crystal, symmetry, case, theory, remark, result
trigonal Pb2SnSe3, "P-3m1, #164", -, PW91, without LO-TO splitting, highest-frequency Γ mode without LO–TO splitting 149 cm⁻¹
monoclinic ordered Si0.5Sn0.5, "Cm, #8", -1.5% biaxial strain in the (001) plane, PET-OMAD-S (machine-learned potential), -, mean atomic volume 26.1 Å^3/atom